DFT (LDA) run on HfTaCr4N6 (P3m1) (remark: not the ground state) finished: D(E) averaged from about 0.4 eV below to about 0.4 eV above EF = 0.797 states/eV per atom, spin polarization P close to the Fermi level = 16.05 %, maximum site-projected spin moment = 1.545 Bohr magnetons